DFT results

We ran r²SCAN on a randomly mixed alloy of (In0.625Sc0.375)2O3 (Ia-3) and found that its mixing energy is 23.0 meV per atom, its interaction parameter of mixing Ω_mix is 0.245 eV per shared site, its crystal density is 5.90 g/cm^3 and its volume in excess of the Vegard's law prediction is 0.2 %.
When Al on Si's site in Ag2HgSiS4 (Pmn21) is calculated with r2SCAN with HSE06 band edges (remark: further charges may be stable), the number of unpaired electrons in the 0 charge state is 1 and the number of unpaired electrons in the -1 charge state is 0.00.
We ran r2SCAN+rVV10 on the (010) facet of Sr5Cd2Sb5F (Cmcm) (terminated by a half layer of Sr, with 2 Sb beneath) and found that its electron work function is 2.3 eV.
When a Zr vacancy next to a substitutional Nb impurity at the Zr site in m-zirconium dioxide is calculated with HSE06 (remark: the host may rearrange around Nb_Zr–v_Zr(+1); the host may rearrange around v_Zr(0); v_Zr can rearrange into a lower defect), the binding energy (Fermi level at the host's own trapped hole's level, positive means attraction) is 0.21 eV.
When a substitutional Mg impurity at the In site next to a substitutional C impurity at the P site in ZB indium phosphide is calculated with HSE06 (remark: the host may rearrange around C_P–Mg_In(+2)), the net spin moment at charge +2 is 0 μB.
We ran HSE06 on a substitutional O impurity at the N site in Ba4TiN4 (P-1) (site 2i at 0.46 0.18 0.13) and found that its (+/0) charge transition level above the VBM is 1.25 eV and its (+/0) charge transition level below the CBM is 0.42 eV.
We ran r2SCAN with HSE06 band edges on the Cs self-interstitial in CsOH·2H2O (Pca2_1) (in the growth that favours it most) and found that its defect formation energy at the valence band maximum (q = +1) is -1.74 eV, its defect formation energy at the valence band maximum (q = 0) is 4.57 eV and its defect formation energy at the valence band maximum (q = -1) is 11.81 eV.
We ran HSE06 on a substitutional Li impurity at the Mg site in high-pressure clinoenstatite (magnesium metasilicate) (C2/c) (site 4e at 0 0.73 0.25) (remark: further charges may be stable) and found that its (0/-) charge transition level above the VBM is 0.92 eV and its (0/-) charge transition level below the CBM is 5.71 eV.
We ran HSE06 on the (110) surface of Ga2AlVO6 (C2/c) (ending in O over V, from the bulk band edges) and found that its ionization potential is 6.7 eV.
When a substitutional As impurity at the Te site in Rb2Te3 (Pnma) (site 4c at 0.38 0.25 0.17, in the growth that favours it most) is calculated with r2SCAN+rVV10 with HSE06 band edges, the defect formation energy at the valence band maximum (q = +1) is 0.41 eV, the defect formation energy at the valence band maximum (q = 0) is 0.52 eV and the defect formation energy at the valence band maximum (q = -1) is 1.51 eV.
When a substitutional Li impurity at the Cd site in ordered Mg0.75Cd0.25Te (P-43m) (in the growth that favours it most) is calculated with r2SCAN+rVV10 with HSE06 band edges (remark: further charges may be stable), the defect formation energy at the valence band maximum (q = +1) is 1.27 eV, the defect formation energy at the valence band maximum (q = 0) is 1.02 eV and the defect formation energy at the valence band maximum (q = -1) is 1.61 eV.
We ran r2SCAN+rVV10 with HSE06 band edges on a Zn-on-Hg antisite in ordered Hg0.75Zn0.25S (P-43m) (in the growth that favours it most) and found that its defect formation energy at the valence band maximum (q = +2) is 0.53 eV and its defect formation energy at the valence band maximum (q = 0) is -0.02 eV.